With DFT-r2SCAN, we obtain for interstitial O at the asymmetric 33.6° grain boundary (-2 -13 5)/(-3 -3 2) (Σ33) in bcc Mo (site ranked 57 of 90 from the most stable by a learned potential, 0.72 solute atoms per nm²) a minimum O–Mo separation of 1.97 angstrom, a net Bader charge of the O solute atom of -1.25 e and a V$_{Voronoi}$(O solute) of 11.1 Å3.